Simulation summary

C8H2N10O9 (space group Fdd2) / r²SCAN+rVV10 shifted to the HSE06 gap / lowest photon energy with direct absorption coefficient α_dir ≥ 1 μm⁻¹: 3.87 eV / calculated excess of the optical onset over the energy gap: 0.03 eV / lowest photon energy with direct absorption coefficient α_dir ≥ 10 μm⁻¹: 4.06 eV / α_dir(589 nm): 0.00 per μm / ideal solar cell efficiency η (thickness L = 0.5 μm, direct absorption): 0.1 %
AtCl3Cs4 (space group Cmmm) / r²SCAN shifted to the HSE06 gap + SOC / lowest photon energy with direct absorption coefficient α_dir ≥ 1 μm⁻¹: 4.24 eV / calculated excess of the optical onset over the energy gap: 0.20 eV / lowest photon energy with direct absorption coefficient α_dir ≥ 10 μm⁻¹: 5.04 eV / α_dir(589 nm): 0.00 per μm / ideal solar cell efficiency η (thickness L = 0.5 μm, direct absorption): 0.0 %
F6In2Si (space group P-3m1) / r²SCAN shifted to the HSE06 gap / lowest photon energy with direct absorption coefficient α_dir ≥ 1 μm⁻¹: 4.94 eV / calculated excess of the optical onset over the energy gap: 0.12 eV / lowest photon energy with direct absorption coefficient α_dir ≥ 10 μm⁻¹: 4.98 eV / α_dir(589 nm): 0.00 per μm / ideal solar cell efficiency η (thickness L = 0.5 μm, direct absorption): 0.0 %
C6H10GdN3O11P2 (space group C2/c) / r²SCAN+rVV10 shifted to the HSE06 gap / lowest photon energy with direct absorption coefficient α_dir ≥ 1 μm⁻¹: 4.99 eV / calculated excess of the optical onset over the energy gap: 0.08 eV / lowest photon energy with direct absorption coefficient α_dir ≥ 10 μm⁻¹: 6.12 eV / α_dir(589 nm): 0.00 per μm / ideal solar cell efficiency η (thickness L = 0.5 μm, direct absorption): 0.0 %
HRbS (space group P2_1/m) / r²SCAN+rVV10 shifted to the HSE06 gap / lowest photon energy with direct absorption coefficient α_dir ≥ 1 μm⁻¹: 4.36 eV / calculated excess of the optical onset over the energy gap: 0.04 eV / lowest photon energy with direct absorption coefficient α_dir ≥ 10 μm⁻¹: 5.21 eV / α_dir(589 nm): 0.00 per μm / ideal solar cell efficiency η (thickness L = 0.5 μm, direct absorption): 0.0 %
GdK2O8P2Rb (space group P-3m1) / r²SCAN shifted to the HSE06 gap / lowest photon energy with direct absorption coefficient α_dir ≥ 1 μm⁻¹: 6.81 eV / calculated excess of the optical onset over the energy gap: 0.23 eV / lowest photon energy with direct absorption coefficient α_dir ≥ 10 μm⁻¹: 8.34 eV / α_dir(589 nm): 0.00 per μm / ideal solar cell efficiency η (thickness L = 0.5 μm, direct absorption): 0.0 %
BaI2 (space group P-62m) / r²SCAN+rVV10 shifted to the HSE06 gap / lowest photon energy with direct absorption coefficient α_dir ≥ 1 μm⁻¹: 4.66 eV / calculated excess of the optical onset over the energy gap: 0.78 eV / lowest photon energy with direct absorption coefficient α_dir ≥ 10 μm⁻¹: 5.14 eV / α_dir(589 nm): 0.00 per μm / ideal solar cell efficiency η (thickness L = 0.5 μm, direct absorption): 0.0 %
GeMnO5Y (space group P-1) / r²SCAN+U shifted to the HSE06 gap / lowest photon energy with direct absorption coefficient α_dir ≥ 1 μm⁻¹: 3.33 eV / calculated excess of the optical onset over the energy gap: 0.21 eV / lowest photon energy with direct absorption coefficient α_dir ≥ 10 μm⁻¹: 4.37 eV / α_dir(589 nm): 0.00 per μm / ideal solar cell efficiency η (thickness L = 0.5 μm, direct absorption): 1.9 %
KAg2BiCl6 (space group R3) / r²SCAN shifted to the HSE06 gap + SOC / lowest photon energy with direct absorption coefficient α_dir ≥ 1 μm⁻¹: 3.09 eV / calculated excess of the optical onset over the energy gap: 0.08 eV / lowest photon energy with direct absorption coefficient α_dir ≥ 10 μm⁻¹: 3.83 eV / α_dir(589 nm): 0.00 per μm / ideal solar cell efficiency η (thickness L = 0.5 μm, direct absorption): 3.4 %
C5H8IN3 (space group P21/c) / r²SCAN+rVV10 shifted to the HSE06 gap / lowest photon energy with direct absorption coefficient α_dir ≥ 1 μm⁻¹: 2.81 eV / calculated excess of the optical onset over the energy gap: 0.05 eV / lowest photon energy with direct absorption coefficient α_dir ≥ 10 μm⁻¹: 2.97 eV / α_dir(589 nm): 0.00 per μm / ideal solar cell efficiency η (thickness L = 0.5 μm, direct absorption): 7.1 %
C3H8BrNPd (space group P2_1/c) / r²SCAN+rVV10 shifted to the HSE06 gap / lowest photon energy with direct absorption coefficient α_dir ≥ 1 μm⁻¹: 4.51 eV / calculated excess of the optical onset over the energy gap: 0.15 eV / lowest photon energy with direct absorption coefficient α_dir ≥ 10 μm⁻¹: 4.74 eV / α_dir(589 nm): 0.00 per μm / ideal solar cell efficiency η (thickness L = 0.5 μm, direct absorption): 0.0 %
C15H22O (space group P2_1) / r²SCAN+rVV10 shifted to the HSE06 gap / lowest photon energy with direct absorption coefficient α_dir ≥ 1 μm⁻¹: 4.75 eV / calculated excess of the optical onset over the energy gap: 0.09 eV / lowest photon energy with direct absorption coefficient α_dir ≥ 10 μm⁻¹: 5.27 eV / α_dir(589 nm): 0.00 per μm / ideal solar cell efficiency η (thickness L = 0.5 μm, direct absorption): 0.0 %
KSb3O4Cl2 (space group Amm2) / r²SCAN shifted to the HSE06 gap / lowest photon energy with direct absorption coefficient α_dir ≥ 1 μm⁻¹: 3.28 eV / calculated excess of the optical onset over the energy gap: 0.30 eV / lowest photon energy with direct absorption coefficient α_dir ≥ 10 μm⁻¹: 4.28 eV / α_dir(589 nm): 0.00 per μm / ideal solar cell efficiency η (thickness L = 0.5 μm, direct absorption): 2.1 %
C11H7NO6 (space group P-1) / r²SCAN+rVV10 shifted to the HSE06 gap / lowest photon energy with direct absorption coefficient α_dir ≥ 1 μm⁻¹: 2.97 eV / calculated excess of the optical onset over the energy gap: 0.04 eV / lowest photon energy with direct absorption coefficient α_dir ≥ 10 μm⁻¹: 3.14 eV / α_dir(589 nm): 0.00 per μm / ideal solar cell efficiency η (thickness L = 0.5 μm, direct absorption): 4.8 %
AuLiNd4O8 (space group Cmmm) / r²SCAN shifted to the HSE06 gap (remark: 4f levels left out) / lowest photon energy with direct absorption coefficient α_dir ≥ 1 μm⁻¹: 4.26 eV / calculated excess of the optical onset over the energy gap: 0.80 eV / lowest photon energy with direct absorption coefficient α_dir ≥ 10 μm⁻¹: 4.99 eV / α_dir(589 nm): 0.00 per μm / ideal solar cell efficiency η (thickness L = 0.5 μm, direct absorption): 0.2 %
Ag2C7Cs3N7S7Sr (space group I-42m) / r²SCAN shifted to the HSE06 gap / lowest photon energy with direct absorption coefficient α_dir ≥ 1 μm⁻¹: 4.58 eV / calculated excess of the optical onset over the energy gap: 0.06 eV / lowest photon energy with direct absorption coefficient α_dir ≥ 10 μm⁻¹: 4.90 eV / α_dir(589 nm): 0.00 per μm / ideal solar cell efficiency η (thickness L = 0.5 μm, direct absorption): 0.0 %
C15H14CoN2O4 (space group P-1) / r²SCAN+rVV10 shifted to the HSE06 gap / lowest photon energy with direct absorption coefficient α_dir ≥ 1 μm⁻¹: 3.07 eV / calculated excess of the optical onset over the energy gap: 0.01 eV / lowest photon energy with direct absorption coefficient α_dir ≥ 10 μm⁻¹: 3.19 eV / α_dir(589 nm): 0.00 per μm / ideal solar cell efficiency η (thickness L = 0.5 μm, direct absorption): 3.3 %
CaO11Si4V (space group Pna2_1) / r²SCAN+U shifted to the HSE06 gap / lowest photon energy with direct absorption coefficient α_dir ≥ 1 μm⁻¹: 6.78 eV / calculated excess of the optical onset over the energy gap: 1.96 eV / lowest photon energy with direct absorption coefficient α_dir ≥ 10 μm⁻¹: 6.82 eV / α_dir(589 nm): 0.00 per μm / ideal solar cell efficiency η (thickness L = 0.5 μm, direct absorption): 0.0 %
Li4WO5 (space group P-1) / r²SCAN shifted to the HSE06 gap / lowest photon energy with direct absorption coefficient α_dir ≥ 1 μm⁻¹: 5.16 eV / calculated excess of the optical onset over the energy gap: 0.08 eV / lowest photon energy with direct absorption coefficient α_dir ≥ 10 μm⁻¹: 5.38 eV / α_dir(589 nm): 0.00 per μm / ideal solar cell efficiency η (thickness L = 0.5 μm, direct absorption): 0.0 %
PbVO2(PO4) (space group P21/c) / r²SCAN shifted to the HSE06 gap / lowest photon energy with direct absorption coefficient α_dir ≥ 1 μm⁻¹: 3.74 eV / calculated excess of the optical onset over the energy gap: 0.09 eV / lowest photon energy with direct absorption coefficient α_dir ≥ 10 μm⁻¹: 3.97 eV / α_dir(589 nm): 0.00 per μm / ideal solar cell efficiency η (thickness L = 0.5 μm, direct absorption): 0.5 %
KBa2AcO4 (space group P2/m) / r²SCAN shifted to the HSE06 gap / lowest photon energy with direct absorption coefficient α_dir ≥ 1 μm⁻¹: 3.59 eV / calculated excess of the optical onset over the energy gap: 0.43 eV / lowest photon energy with direct absorption coefficient α_dir ≥ 10 μm⁻¹: 4.87 eV / α_dir(589 nm): 0.00 per μm / ideal solar cell efficiency η (thickness L = 0.5 μm, direct absorption): 1.1 %
Ga6O14Sr5 (space group P2_1/c) / r²SCAN shifted to the HSE06 gap / lowest photon energy with direct absorption coefficient α_dir ≥ 1 μm⁻¹: 4.83 eV / calculated excess of the optical onset over the energy gap: 0.07 eV / lowest photon energy with direct absorption coefficient α_dir ≥ 10 μm⁻¹: 5.66 eV / α_dir(589 nm): 0.00 per μm / ideal solar cell efficiency η (thickness L = 0.5 μm, direct absorption): 0.0 %
YCl3·6H2O (space group P2/c) / r²SCAN+rVV10 shifted to the HSE06 gap / lowest photon energy with direct absorption coefficient α_dir ≥ 1 μm⁻¹: 7.19 eV / calculated excess of the optical onset over the energy gap: 0.14 eV / lowest photon energy with direct absorption coefficient α_dir ≥ 10 μm⁻¹: 7.61 eV / α_dir(589 nm): 0.00 per μm / ideal solar cell efficiency η (thickness L = 0.5 μm, direct absorption): 0.0 %
α-O5SV / r²SCAN+U+rVV10 shifted to the HSE06 gap / lowest photon energy with direct absorption coefficient α_dir ≥ 1 μm⁻¹: 3.73 eV / calculated excess of the optical onset over the energy gap: 0.35 eV / lowest photon energy with direct absorption coefficient α_dir ≥ 10 μm⁻¹: 5.82 eV / α_dir(589 nm): 0.00 per μm / ideal solar cell efficiency η (thickness L = 0.5 μm, direct absorption): 0.4 %
Fr2GeF6 (space group P-3m1) / r²SCAN shifted to the HSE06 gap + SOC / lowest photon energy with direct absorption coefficient α_dir ≥ 1 μm⁻¹: 8.08 eV / calculated excess of the optical onset over the energy gap: 0.06 eV / lowest photon energy with direct absorption coefficient α_dir ≥ 10 μm⁻¹: 8.91 eV / α_dir(589 nm): 0.00 per μm / ideal solar cell efficiency η (thickness L = 0.5 μm, direct absorption): 0.0 %
K3Ce2PrS6 (space group C2/m) / r²SCAN+rVV10 shifted to the HSE06 gap (remark: 4f levels left out) / lowest photon energy with direct absorption coefficient α_dir ≥ 1 μm⁻¹: 2.96 eV / calculated excess of the optical onset over the energy gap: 0.07 eV / lowest photon energy with direct absorption coefficient α_dir ≥ 10 μm⁻¹: 5.36 eV / α_dir(589 nm): 0.00 per μm / ideal solar cell efficiency η (thickness L = 0.5 μm, direct absorption): 4.3 %
O6PdPmSb (space group P-31c) / r²SCAN shifted to the HSE06 gap (remark: 4f levels left out) / lowest photon energy with direct absorption coefficient α_dir ≥ 1 μm⁻¹: 3.68 eV / calculated excess of the optical onset over the energy gap: 0.08 eV / lowest photon energy with direct absorption coefficient α_dir ≥ 10 μm⁻¹: 3.86 eV / α_dir(589 nm): 0.00 per μm / ideal solar cell efficiency η (thickness L = 0.5 μm, direct absorption): 0.7 %
AgAuI4Li2 (space group I-42m) / r²SCAN+rVV10 shifted to the HSE06 gap / lowest photon energy with direct absorption coefficient α_dir ≥ 1 μm⁻¹: 2.98 eV / calculated excess of the optical onset over the energy gap: 0.04 eV / lowest photon energy with direct absorption coefficient α_dir ≥ 10 μm⁻¹: 3.83 eV / α_dir(589 nm): 0.00 per μm / ideal solar cell efficiency η (thickness L = 0.5 μm, direct absorption): 4.6 %
C7H10ClN (space group Pca2_1) / r²SCAN+rVV10 shifted to the HSE06 gap / lowest photon energy with direct absorption coefficient α_dir ≥ 1 μm⁻¹: 5.28 eV / calculated excess of the optical onset over the energy gap: 0.11 eV / lowest photon energy with direct absorption coefficient α_dir ≥ 10 μm⁻¹: 5.37 eV / α_dir(589 nm): 0.00 per μm / ideal solar cell efficiency η (thickness L = 0.5 μm, direct absorption): 0.0 %
Na2AuF8 (space group C2/m) / r²SCAN shifted to the HSE06 gap / lowest photon energy with direct absorption coefficient α_dir ≥ 1 μm⁻¹: 4.12 eV / calculated excess of the optical onset over the energy gap: 0.65 eV / lowest photon energy with direct absorption coefficient α_dir ≥ 10 μm⁻¹: 4.59 eV / α_dir(589 nm): 0.00 per μm / ideal solar cell efficiency η (thickness L = 0.5 μm, direct absorption): 0.2 %
SrPb3F8 (space group I4/mmm) / r²SCAN shifted to the HSE06 gap / lowest photon energy with direct absorption coefficient α_dir ≥ 1 μm⁻¹: 6.23 eV / calculated excess of the optical onset over the energy gap: 0.26 eV / lowest photon energy with direct absorption coefficient α_dir ≥ 10 μm⁻¹: 6.38 eV / α_dir(589 nm): 0.00 per μm / ideal solar cell efficiency η (thickness L = 0.5 μm, direct absorption): 0.0 %
Br7Ge2Rb3 (space group P2_1/c) / r²SCAN+rVV10 shifted to the HSE06 gap / lowest photon energy with direct absorption coefficient α_dir ≥ 1 μm⁻¹: 3.73 eV / calculated excess of the optical onset over the energy gap: 0.11 eV / lowest photon energy with direct absorption coefficient α_dir ≥ 10 μm⁻¹: 4.05 eV / α_dir(589 nm): 0.00 per μm / ideal solar cell efficiency η (thickness L = 0.5 μm, direct absorption): 0.5 %